Formula  System  Functional  Remark  N_s↑ − N_s↓ in the atom's PAW sphere [electrons]  p contribution to the atom's net spin in its projector augmented-wave (PAW) sphere [electrons]  l = 2 spin population in the atom's PAW augmentation sphere [electrons]
low-density amorphous InGaZnO4 (5.53 g/cm³)  Zn atom (neighbours O at 1.86, 1.90, 2.17 and 2.21 Å; nearest metal Zn at 2.75 Å; 2.64 Å from the defect) at an O vacancy holding one H (charge 0; as H on metal; the missing O was bonded to 1 In, 2 Ga and 1 Zn; nearest metals Ga at 1.8 Å, In at 2.5 Å, Ga at 2.6 Å, Zn at 2.6 Å and Zn at 3.3 Å)  DFT (r2SCAN)  a learned potential made the glass; it may ionize in a larger cell; this form is never the stable one in HSE06  0.002  0.014  0.029